Simulation summary

DFT-PBEsol gives Fe2BiLaO6 (R3, rhombohedral) (ferromagnetic (0001) planes stacked antiferromagnetically) a cell volume per atom of 12 Å3/atom. rev-vdW-DF2 gives VMo3S2Te6 (Pmm2, orthorhombic) (+3% biaxial (010) strain at constant perpendicular cell length) a calculated bandgap of 0.0 eV. DFT-PBE gives TaScBa2O6 (Pmm2, orthorhombic) (-3% [100] uniaxial strain) a cell volume per atom of 14 Å3/atom. Tersoff (force field) gives Si5Ge3 (P-43m, cubic) a lowest optical phonon frequency at Γ (imaginary shown as negative) of 178.4 cm-1.